{"formula": "orthorhombic CoMn5SiAs3", "sg": "Cmc2_1", "xc": "PBE", "maximum local spin moment [μB]": 2.380}
{"formula": "trigonal ZrSiC2", "sg": "P3m1", "case": "P3m1 order with 38% unlike pairs", "xc": "PET-OMAD-S (machine-learned potential)", "volume per atom [Å3/atom]": 13.2}
{"formula": "trigonal AlBN2", "sg": "P3m1", "xc": "r2SCAN", "volume per atom [Å3/atom]": 8.2}
{"formula": "SnPbSeTe", "sg": "R3m", "xc": "rev-vdW-DF2", "volume per atom [Å3/atom]": 30.8}
{"formula": "tetragonal SnSrO2", "sg": "P4mm", "xc": "rVV10", "E_f [eV atom⁻¹]": -2.11}
{"formula": "tetragonal Pb3Ag", "sg": "I4/mmm", "case": "-0.75% biaxial strain in the (100) plane", "xc": "PET-OMat-S (machine-learned potential)", "volume per atom [Å3/atom]": 28.4}
{"formula": "tetragonal Co3Ru3MoTi", "sg": "P4mm", "xc": "rSCAN", "remark": "doubtful: it includes the strain energy of another functional's geometry", "E_f [eV atom⁻¹]": -0.04}
{"formula": "monoclinic VYLi4O6", "sg": "C2", "xc": "SevenNet-l3i5 (machine-learned potential)", "lowest zone-center optical phonon frequency (negative if imaginary) [cm^-1]": 65.93}